{"formula": "hexagonal lanthanum oxide", "case": "Co dopant on a La site, charge +2, spin 3, about Cs symmetry, nucleus: La with 7 O at 2.32 to 2.69 Å, 5.98 Å from the atom with the most spin", "xc": "PBEsol on HSE06 geometries", "remark": "hardly checked against measurements for such a metal; a lower, rearranged state exists; not a gapped ground state in this method; the isotropic part lacks core polarization", "isotropic ¹³⁹La hyperfine coupling a [MHz]": -3.31, "axial ¹³⁹La hyperfine coupling b (A∥ = a + 2b) [MHz]": 4.33}